Simulation summary

Within ωB97X-D3(BJ), gaseous TaOF2 (name: difluorooxotantalum) is found to have a Ta-O distance of 1.708 Å, a Ta-F distance (center to ligand) of 1.888 Å, a F-Ta-F angle of 131 degrees and a F-Ta-O angle of 115 degrees.
Within transition-state theory on ωB97M-V//r²SCAN+rVV10, the reaction [C2H3O2]* + HfCp(OMe)3 → OMe* + [C2H3O2]Hf(C5H5)(OMe)2 (HfCp(OMe)3 = (cyclopentadienyl)trimethoxohafnium) at a full inhibitor layer of acetic acid (bound by AcOH + NH2* → C2H3O2* + NH3; 4.3 per nm²), less one molecule per cell, on a-Si₃N₄ with 4.3 NH₂/nm² and 4.3 NH/nm² (1.16 nm² cell, gas at 10 Pa) (remark: not checked against measurements; its edge-sharing tetrahedra may be unusually reactive; one patch of a glass that a learned potential made; the slab has a lower form; with estimated vibrations) is found to have a log10 of the rate constant of the reaction from the adsorbed state in s⁻¹ (250 °C) of -7.0.